First-principles data

[DFT (r2SCAN)] Ce3Ga4Cl [I4/mcm], (110)-oriented surface, outermost layer a half-occupied layer of Ce2Cl2, subsurface Ce: surface energy = 1.17 J/m2
[DFT (r2SCAN)] NdPtGa [Pnma], (001)-oriented surface, outermost layer Ga, subsurface Pt: surface energy = 1.43 J/m2
[DFT (r2SCAN)] anatase (TiO2), (001)-oriented surface, outermost layer O, subsurface Ti: surface energy = 1.18 J/m2 [measured: TiO2 (anatase, I41/amd): mean surface energy = 0.74 J/m² (anhydrous surface)]
[DFT (r2SCAN)] Sr2InTaO6 [P21/c], (10-1)-oriented surface, outermost layer O, subsurface O and O: surface energy = 1.35 J/m2
[DFT (r2SCAN)] LaPd2Ga3 [P6/mmm], (10-11)-oriented surface, outermost layer a half-occupied layer of Ga, subsurface Pd: surface energy = 1.29 J/m2
[DFT (r2SCAN)] Nb2Si [Pnma], (210)-oriented surface, outermost layer Si, subsurface Nb: surface energy = 2.28 J/m2
[r2SCAN+rVV10] Ta5S8 [C2/m], (201)-oriented surface, outermost layer Ta, subsurface S: surface energy = 1.18 J/m2
[DFT (r2SCAN)] ZrTi2N4 [Cmcm], (130)-oriented surface, outermost layer ZrN, subsurface 2 N: surface energy = 1.58 J/m2
[DFT (r2SCAN)] LaRh3B [Pm-3m], (110)-oriented surface, outermost layer a half-occupied layer of Rh, subsurface LaRhB: surface energy = 1.81 J/m2
[DFT (r2SCAN)] Co3ZnGa2 [P4/mmm], (001)-oriented surface, outermost layer a half-occupied layer of Zn, subsurface Co: surface energy = 2.06 J/m2
[DFT (r2SCAN)] Ni5Pt [C2/m], (010)-oriented surface, outermost layer 2 Ni, subsurface NiPt: surface energy = 2.31 J/m2
[DFT (r2SCAN)] BaAg2MgV2O8 [P-3], (0001)-oriented surface, outermost layer a half-occupied layer of Ba, subsurface O: surface energy = 0.65 J/m2
[DFT (r2SCAN)] Ru2NbAl [Fm-3m], (100)-oriented surface, outermost layer a half-occupied layer of Ru, subsurface NbAl: surface energy = 3.13 J/m2
[DFT (r2SCAN)] Ca2Pd3Al [R-3m], (10-11)-oriented surface, outermost layer a half-occupied layer of Pd, subsurface Ca: surface energy = 1.07 J/m2
[DFT (r2SCAN)] Ti6Ga2C [Fm-3m], (110)-oriented surface, outermost layer a half-occupied layer of Ti, subsurface Ti2Ga2C: surface energy = 2.20 J/m2
[r2SCAN+rVV10] La4AsSe3 [I4/mmm], (100) surface, ending in La4AsSe3 over La4AsSe3: surface energy = 0.76 J/m2